DFT results

At the phonons alone in PBEsol, at 300 K level, BeIrCoTi in #216 shows an electron mean free path λ (300 K) of 61.6 nm.
According to HSE06, HfMgLi2S4 in #82 has a calculated E_g (direct) of 4.80 eV.